An O atom (bonded to 1 In, 1 Ga and 1 Zn; to 2 In, 1 Ga and 1 Zn without the defect; 3.05 Å from the defect) at interstitial H (charge -1; as a hydroxyl; nearest metals Zn at 2.3 Å, Zn at 2.5 Å, Zn at 2.6 Å, In at 2.7 Å and Ga at 3.3 Å) in amorphous InGaZnO4 was studied in HSE06 on r2SCAN geometries (remark: such values missed their lab check; a learned potential made the glass; it may ionize in a larger cell; metals trap two of the electrons, and in HSE06 such forms are almost never as stable as charge +1), where its ¹⁷O quadrupolar coupling constant C_Q equals 5.38 MHz.